Computed values

formula	symmetry	case	method	remark	result
Sr2Ru4Ge2AsP	Amm2	-	PBEsol	doubtful	electronic DOS in a window of about ±0.2 eV centered on the Fermi energy 0.447 states/eV per atom
BaAl2ZrO6	P-3m1	-	PBEsol	-	bulk modulus 148 GPa
Be2HgZnSe4	Cm	-	HSE06	-	calculated bandgap energy 2.06 eV
Ga2BP3	Cmc2_1	+1.5% uniaxial strain along [010]	MS0	-	atomic volume 17.1 Å^3/atom